First-principles data

Within transition-state theory on ωB97M-V//r2SCAN+rVV10, HfCl4 adsorbed on a full inhibitor layer of bis(dimethylamino)dimethylsilane (bound by SiMe2(NMe2)2 + H* → SiC4H12N* + C2H7N; 2.1 per nm²), less one molecule per cell, on a-SiO$_2$ (4.1 OH/nm²) (A = 1.45 nm² per cell) (remark: not checked against measurements; one patch of a glass that a learned potential made; the reference layer relaxed to a lower form; the slab has a lower form; with estimated vibrations) is found to have a Arrhenius activation energy of molecular desorption (250 °C) of 1.41 eV, a log10 of the rate constant of molecular desorption in s⁻¹ (150 °C) of 1.2, a log10 of the rate constant of molecular desorption in s⁻¹ (250 °C) of 4.4 and a log10 of the rate constant of molecular desorption in s⁻¹ (350 °C) of 6.6.
(cyclopentadienyl)tris(dimethylamido)hafnium adsorbed on a full inhibitor layer of trichloro(propyl)silane (bound by Si(nPr)Cl3 + H* → SiC3H7Cl2* + HCl; 2.5 per nm²), less one molecule per cell, on a-HfO$_2$ (6.7 OH/nm²) (A = 1.19 nm² per cell) was studied in transition-state theory on r2SCAN+rVV10 (remark: not checked against measurements; one patch of a glass that a learned potential made; with estimated vibrations), where its Arrhenius activation energy of molecular desorption (250 °C) equals 0.96 eV, its log10 of the prefactor of molecular desorption in s⁻¹ (250 °C) equals 19.1, its log10 of the rate constant of molecular desorption in s⁻¹ (150 °C) equals 7.6, its log10 of the rate constant of molecular desorption in s⁻¹ (250 °C) equals 9.8 and its log10 of the rate constant of molecular desorption in s⁻¹ (350 °C) equals 11.3.
Within transition-state theory on r2SCAN+rVV10, MoOCl4 adsorbed on a full inhibitor layer of aniline (bound by aniline → C6H6N* + ½ H2; 2.0 per nm²) on bare tungsten(110) (A = 1.48 nm² per cell) (remark: not checked against measurements; with estimated vibrations) is found to have a Arrhenius activation energy of molecular desorption (400 °C) of 5.58 eV, a log10 of the prefactor of molecular desorption in s⁻¹ (400 °C) of 18.0, a log10 of the rate constant of molecular desorption in s⁻¹ (250 °C) of -35.9, a log10 of the rate constant of molecular desorption in s⁻¹ (400 °C) of -23.8 and a log10 of the rate constant of molecular desorption in s⁻¹ (550 °C) of -16.2.
H2 adsorbed on β-Si3N4(0001) with 6.0 OH and 6.0 NH per nm², carrying the product of O-H* + Ru(tmm)(CO)3 → O-Ru(CO)3(tmm·H)* (A = 1.50 nm² per cell) was studied in transition-state theory on HSE06-D3(BJ)//r2SCAN+rVV10 (remark: not checked against measurements; the slab has a lower form), where its Arrhenius activation energy of molecular desorption (250 °C) equals 0.00 eV, its log10 of the rate constant of molecular desorption in s⁻¹ (150 °C) equals 12.7, its log10 of the rate constant of molecular desorption in s⁻¹ (250 °C) equals 12.7, its log10 of the rate constant of molecular desorption in s⁻¹ (350 °C) equals 12.7 and its log10 of the rate constant of molecular desorption in s⁻¹ (450 °C) equals 12.7.
MoO2Cl2 adsorbed on a full inhibitor layer of (dimethylamino)trimethylsilane (bound by SiMe3(NMe2) + H* → SiC3H9* + C2H7N; 2.7 per nm²), less one molecule per cell, on amorphous Al2O3 with 7.2 OH per nm² (1.11 nm² cell) was studied in transition-state theory on HSE06-D3(BJ)//r2SCAN+rVV10 (remark: not checked against measurements; one patch of a glass that a learned potential made; the slab has a lower form; with estimated vibrations), where its Arrhenius activation energy of molecular desorption (400 °C) equals 1.58 eV, its log10 of the rate constant of molecular desorption in s⁻¹ (250 °C) equals 2.1, its log10 of the rate constant of molecular desorption in s⁻¹ (400 °C) equals 5.5 and its log10 of the rate constant of molecular desorption in s⁻¹ (550 °C) equals 7.7.
HfCl4 adsorbed on a full inhibitor layer of butylphosphonic acid (bound by BuPO3H2 → PC4H10O3* + ½ H2; 5.7 per nm²) on bare ruthenium(0001) (A = 1.57 nm² per cell) was studied in transition-state theory on rev-vdW-DF2//r2SCAN+rVV10 (remark: not checked against measurements; the reference layer relaxed to a lower form; with estimated vibrations), where its Arrhenius activation energy of molecular desorption (250 °C) equals 0.38 eV, its log10 of the rate constant of molecular desorption in s⁻¹ (150 °C) equals 12.0 and its log10 of the rate constant of molecular desorption in s⁻¹ (250 °C) equals 12.8.